{"compound": "VSn2S6", "space_group": "P-3m1", "method": "HSE03", "maximum spin magnetic moment on a single atom [μ_B]": 1.215}